First-principles data

Q: What does LAK on r2SCAN geometries give for an O atom (bonded to 2 In and 2 Ga; 2.87 Å from the defect) at an O vacancy holding one H (charge -1; as H on metal; the missing O was bonded to 2 Ga and 1 Zn; nearest metals Zn at 1.6 Å, Ga at 1.8 Å, Ga at 1.9 Å, Zn at 3.2 Å and In at 3.3 Å) in InGaZnO4 (amorphous) (remark: such values missed their lab check; a learned potential made the glass; it may ionize in a larger cell; metals trap two of the electrons, and in HSE06 such forms are almost never as stable as charge +1)?
A: The C_Q (e²qQ/h) of ¹⁷O is 3.23 MHz.

Q: What does HSE06 on r2SCAN geometries give for an O atom (bonded to 1 In, 1 Ga and 1 Zn; 2.98 Å from the defect) at an O vacancy holding one H (charge -1; as H on metal; the missing O was bonded to 1 In, 2 Ga and 1 Zn; nearest metals Ga at 1.6 Å, In at 1.8 Å, Ga at 2.1 Å, Zn at 2.6 Å and Zn at 3.6 Å) in amorphous 1:2:1 indium-gallium-zinc oxide (remark: such values missed their lab check; a learned potential made the glass; metals trap two of the electrons, and in HSE06 such forms are almost never as stable as charge +1)?
A: The C_Q (e²qQ/h) of ¹⁷O is 5.00 MHz.

Q: What does r²SCAN give for an O atom (bonded to 2 In and 1 Ga; 3.60 Å from the defect) at an O vacancy holding one H (charge -1; as H on metal; the missing O was bonded to 1 In, 1 Ga and 2 Zn; nearest metals Zn at 1.6 Å, In at 2.0 Å, In at 2.2 Å, Zn at 2.3 Å and Ga at 3.0 Å) in amorphous 4:2:3 indium-gallium-zinc oxide (remark: such values missed their lab check; a learned potential made the glass; it may ionize in a larger cell; metals trap two of the electrons, and in HSE06 such forms are almost never as stable as charge +1; the sign means little, as η is near 1)?
A: The C_Q (e²qQ/h) of ¹⁷O is -5.14 MHz and the EFG asymmetry parameter η is 0.97.

Task: estimate the LAK on r2SCAN geometries result for an O atom (bonded to 2 In and 1 Ga; to 3 In and 1 Ga without the defect; 3.45 Å from the defect) at interstitial H (charge +1; as a hydroxyl; nearest metals Ga at 2.3 Å, Zn at 2.5 Å, In at 2.7 Å, Ga at 2.7 Å and Zn at 2.8 Å) in amorphous 2:1:1 indium-gallium-zinc oxide (remark: such values missed their lab check; a learned potential made the glass).
Answer: C_Q (e²qQ/h) of ¹⁷O -2.17 MHz